{"formula": "BaGaSnH", "sg": "P3m1", "case": "(11-20) surface, 11.3 Å film", "xc": "WC", "remark": "doubtful: it includes the strain energy of another functional's geometry", "surface energy [J/m2]": 0.8}
{"formula": "intermetallic Sc5ZrIn4 (101)", "sg": "P4/mmm", "case": "9.7 Å film", "xc": "r2SCAN", "surface energy [J/m2]": 1.4}
{"formula": "MgHf3Pt2", "sg": "Pmc21", "case": "(110) surface, 7.8 Å film", "xc": "MACE-MPA-0 (machine-learned potential)", "surface energy [J/m2]": 1.7}
{"formula": "RuRh2Pt", "sg": "I-4m2", "case": "(100) surface, 7.6 Å film", "xc": "HSE06", "remark": "doubtful: it includes the strain energy of another functional's geometry", "surface energy [J/m2]": 2.8}
{"formula": "intermetallic Ca3PdCu (010)", "sg": "P2_1/m", "case": "8.3 Å film", "xc": "PBEsol", "surface energy [J/m2]": 0.8}
{"formula": "intermetallic MgAg5Ga6 (010)", "sg": "C2/m", "case": "13.2 Å film", "xc": "r2SCAN", "surface energy [J/m2]": 0.7}
{"formula": "Cu2HfSSe2 (001)", "sg": "C2/m", "case": "6.6 Å film", "xc": "HISS", "remark": "doubtful: it includes the strain energy of another functional's geometry", "surface energy [J/m2]": 0.3}
{"formula": "intermetallic Y2Cu2Ga (110)", "sg": "Cmmm", "case": "3.9 Å film", "xc": "HSE06", "remark": "doubtful: it includes the strain energy of another functional's geometry", "surface energy [J/m2]": 1.3}